Calculated properties

NiCuAl2 in #156; EAM (force field) (remark: doubtful: it relaxed to a cell whose proportions differ from the given one's by over 8%); shear modulus (Hill average): 28.99 GPa; Young's modulus (Hill average): 77.49 GPa; elastic constant C11: 112.2 GPa; elastic constant C12: 65.11 GPa; elastic constant C13: 54.20 GPa; elastic constant C33: 140.9 GPa